DFT results

Compound	Symmetry	Functional	εs
CKNO5	P1	DFT-r2SCAN	4.0
Au3RbTe2	P-3m1	r2SCAN+rVV10	13.2